Calculated properties

When a Ge atom (in Cl3Ge; bonded to 3 Cl, and to O of the surface) of reacted GeCl4 (split into Cl3Ge (on O and Zr) and Cl (on Zr)) on pristine monoclinic ZrO2(-111) (adsorbed at a surface density of 0.75 × 10¹⁴ per cm²) is calculated with r2SCAN ΔSCF on r2SCAN+rVV10 geometries (remark: its lab check passed, but had no case like this; a 3p hole stands in for the 3d one; other products may be lower), the Ge 3d5/2 BE (vs. E_vac of the adsorbate-free surface, one-point calibration to experiment) is 38.05 eV.
We ran PBEsol ΔSCF on r2SCAN+rVV10 geometries on a surface Ge atom (bonded to 3 Ge, and to N of the adsorbate; 0.4 Å below the adsorbate-free surface's top heavy atom) beside the adsorbed product of the step Ta(NMe2)5 → Ta(NMe2)4* + NMe2* on pristine p(2×2)-reconstructed Ge(100) with buckled dimers (adsorbed at a surface density of 0.78 × 10¹⁴ per cm²) (remark: its lab check passed, but had no case like this; a 3p hole stands in for the 3d one; the product may have lower forms) and found that its Ge 3d5/2 BE (vs. E_vac of the adsorbate-free surface, one-point calibration to experiment) is 33.99 eV and its binding energy offset of the germanium 3d5/2 photoemission peak from the substrate's own peak is 0.17 eV.
We ran r2SCAN ΔSCF on r2SCAN+rVV10 geometries on a surface Ge atom (bonded to H and 3 Si; 2.0 Å below the adsorbate-free surface's top heavy atom) beside reacted SiH3(NiPr2) (split into C6H16ClNSi (with Cl from the slab, with no bond to the surface) and H (on Ge)) on Si0.5Ge0.5(100)-2×1 with 1 ML of Cl (one on every dimer atom) (adsorbed at a surface density of 0.82 × 10¹⁴ per cm²) (remark: its lab check passed, but had no case like this; one random arrangement of the alloy; a 3p hole stands in for the 3d one; other products may be lower) and found that its Ge 3d5/2 BE (vs. E_vac of the adsorbate-free surface, one-point calibration to experiment) is 35.07 eV, its binding energy offset of the germanium 3d5/2 photoemission peak from the substrate's own peak is 0.09 eV, its initial-state contribution to the substrate-referenced germanium 3d5/2 binding-energy shift is -0.13 eV and its Ge 3d5/2 XPS shift due to final-state effects, measured from the substrate's own peak is 0.22 eV.
We ran r2SCAN ΔSCF on r2SCAN+rVV10 geometries on a Ge atom (in GeI2; bonded to 2 I, and to 2 O of the surface) of the adsorbed product of the step O-H* + O-GeI3* → (O)2GeI2* + HI (earlier: GeI4 binds at O-H and loses I as HI) on amorphous SiO2 with 4.1 OH per nm² (coverage 0.69 per nm²) (remark: its lab check passed, but had no case like this; one small patch, and a learned potential made the glass; the surface is metastable, as it has a lower form; a 3p hole stands in for the 3d one; the product may have lower forms) and found that its Ge 3d5/2 BE (vs. E_vac of the adsorbate-free surface, one-point calibration to experiment) is 38.27 eV.
When a Ge atom (bonded to 4 Cl, and to Si of the surface) of intact adsorbed GeCl4 on clean (010)-oriented NiSi surface (Pnma convention, b shorter than a and c) (adsorbed at a surface density of 0.89 × 10¹⁴ per cm²) is calculated with RPBE ΔSCF on r2SCAN+rVV10 geometries (remark: its lab check passed, but had no case like this; the thin slab distorts; the surface is metastable, as it has a lower form; partly dissociated, with a bond stretched by over 18%; a 3p hole stands in for the 3d one; at best metastable, as a reacted form is lower), the Ge 3d5/2 core-level binding energy relative to EF (calibrated against one experimental peak) is 30.44 eV.